Calculated properties

With r²SCAN, we obtain for ScMgCu4Sn2 (space group P4/mmm) a mean atomic volume of 16.0 Å³/atom.